First-principles data

Li2MnCl5 (C2/m) by r²SCAN+U+rVV10 -> energy of formation -1.64 eV per atom